Calculated properties

formula; space group; system; measured; functional; remark; result
ordered Ge₀.₅Si₀.₅C; R3m; neutral Ge vacancy, 28 atoms per supercell; -; PBE; doubtful: the moment doesn't fit the electron count, so bands are partly filled on this k-mesh; computed HOMO-LUMO energy gap ΔEHL 0.000 eV
SiGe; P3m1; -; Si0.5Ge0.5 (alloy, amorphous): optical gap = 1.43 eV (film, hydrogenated a-Si,Ge:H, about 50 at.% Ge, magnetron sputtered, Tauc plot); PBEsol; -; "computed HOMO-LUMO energy gap ΔEHL 0.199 eV; computed largest spacing between adjacent energy levels near the Fermi level 0.205 eV"
Cs₆AuCuO₂; P6̄m2; neutral Cs vacancy (site 2 of 2), 30 atoms per supercell; -; HSE06; -; "computed HOMO-LUMO energy gap ΔEHL 1.771 eV; M_tot per cell 1 μB; largest local spin magnetic moment μ_spin 0.452 μB"
SnPS₃; Pc; Sn-site Al (9-fold site), with 25% aluminum; -; HSE06; -; "computed HOMO-LUMO energy gap ΔEHL 1.320 eV; M_tot per cell 1 μB; largest local spin magnetic moment μ_spin 0.278 μB"
ordered Sb₂Se₀.₅Te₂.₅; C2/m; Sb-site Zn (next to 3 Se and 3 Te), 1/12 substitution; -; PBE+D3(BJ); -; computed HOMO-LUMO energy gap ΔEHL 0.000 eV
TiSn₂SSe₅; P3m1; -; -; LDA; -; computed HOMO-LUMO energy gap ΔEHL 0.000 eV
ordered Sn₀.₁₂₅Si₀.₃₇₅Ge₀.₅; Amm2; Ge-site As (next to 2 Si and 2 Sn), 1/16 substitution; -; PBE; -; computed HOMO-LUMO energy gap ΔEHL 0.000 eV
ordered GaAs₀.₂₅Sb₀.₇₅; Amm2; neutral As-on-Sb antisite (site 2 of 2), 32 atoms per supercell; -; HSE06; -; computed HOMO-LUMO energy gap ΔEHL 0.032 eV
ordered Ge₀.₅₆₂₅Si₀.₄₃₇₅; P3m1; Si-site As (site 6 of 7), 1/21 substitution; -; PBE; -; computed HOMO-LUMO energy gap ΔEHL 0.000 eV
mercury telluride; P3m1; -; -; r²SCAN; -; computed HOMO-LUMO energy gap ΔEHL 0.000 eV
ordered SnS₀.₅Se₁.₅; P3̄m1; Sn-site Nb (next to 6 Se), with 25% niobium; -; PBE; -; computed HOMO-LUMO energy gap ΔEHL 0.000 eV
paraguanajuatite (bismuth selenide); -; Se-site Cl (6-fold site), with 4.76% chlorine; -; PBE+D3; -; computed HOMO-LUMO energy gap ΔEHL 0.000 eV
Si7Sb; R3m; close pair; -; WC; -; computed HOMO-LUMO energy gap ΔEHL 0.000 eV
TaNbO₅; Pm; O-site N (next to 2 Ta), 1/20 substitution; -; r²SCAN; -; computed HOMO-LUMO energy gap ΔEHL 1.369 eV
ordered AlP₀.₅Sb₀.₅; P4̄m2; neutral P vacancy, 32 atoms per supercell; -; PBEsol; -; computed HOMO-LUMO energy gap ΔEHL 0.000 eV
luzonite-type In₀.₂₅Ga₀.₇₅As; -; -; -; PBE+D3(BJ); -; computed HOMO-LUMO energy gap ΔEHL 0.000 eV
ordered GaSe₀.₅S₀.₅; P3̄m1; neutral Ga-on-Se antisite (site 1 of 2), 48 atoms per supercell; -; PBE+D3(BJ); -; computed HOMO-LUMO energy gap ΔEHL 0.000 eV
Ga₄Al₂N₃P₃; P3m1; neutral N vacancy (site 1 of 3), 36 atoms per supercell; -; PBEsol; doubtful: the moment doesn't fit the electron count, so bands are partly filled on this k-mesh; computed HOMO-LUMO energy gap ΔEHL 0.000 eV
epsilon-gallium telluride; -; Te-site P (site 1 of 2), 1/16 substitution; -; PBE0; -; computed HOMO-LUMO energy gap ΔEHL 0.000 eV
Li₂BiAsO₆; R3; -; -; HSE06@PBE; -; computed HOMO-LUMO energy gap ΔEHL 2.981 eV
InGa₂As₃; P2₁; -; -; PBEsol; -; computed HOMO-LUMO energy gap ΔEHL 0.000 eV
NaLiGe2Si2N6; Cm; C substituting for N (next to 2 Ge), 5.56% C; -; HSE06@PBE; -; "computed HOMO-LUMO energy gap ΔEHL 2.251 eV; M_tot per cell 1 μB; largest local spin magnetic moment μ_spin 0.233 μB"
GeSi₂; P3m1; neutral Si vacancy (site 4 of 8), 48 atoms per supercell; -; GFN1-xTB (tight binding); -; computed HOMO-LUMO energy gap ΔEHL 0.000 eV
In6P5Sb; Pm; Zn substituting for In (site 6 of 6), 1 in 12; -; PBE; -; computed HOMO-LUMO energy gap ΔEHL 0.000 eV
HfSe2; P-3m1; P substituting for Se, under -0.5% of biaxial strain in the (0001) plane, 1 in 18; -; PBEsol; -; computed HOMO-LUMO energy gap ΔEHL 0.000 eV
CdZn₅O₆; P3m1; neutral Zn vacancy (site 3 of 5), 36 atoms per supercell; -; WC; doubtful: the moment doesn't fit the electron count, so bands are partly filled on this k-mesh; computed HOMO-LUMO energy gap ΔEHL 0.000 eV
Cd₅MgS₂Se₄; P3m1; Cd-site Ga (site 1 of 5), with 20% gallium; -; PBEsol+D3(BJ); -; computed HOMO-LUMO energy gap ΔEHL 0.000 eV
YScAlN3; P3m1; neutral N vacancy (next to 3 Sc and 3 Y), 24-atom cell; -; HSE06; -; computed HOMO-LUMO energy gap ΔEHL 0.000 eV
Li₂VAlO₄; Pmmn; neutral vanadium-on-Li antisite, 32 atoms per supercell; -; PBE0; -; "computed HOMO-LUMO energy gap ΔEHL 1.786 eV; M_tot per cell 10 μB; largest local spin magnetic moment μ_spin 1.770 μB"
Al₆As₃SbP₂; Cm; neutral Al vacancy (site 1 of 4), 36 atoms per supercell; -; HSE06; -; computed HOMO-LUMO energy gap ΔEHL 0.000 eV
silver selenide; P2₁2₁2₁; Ag-site Pb (10-fold site), 1/16 substitution; -; r²SCAN; -; computed HOMO-LUMO energy gap ΔEHL 0.000 eV
ordered Ge₀.₂₅Si₀.₇₅; P3m1; -; -; PBEsol; -; computed HOMO-LUMO energy gap ΔEHL 0.190 eV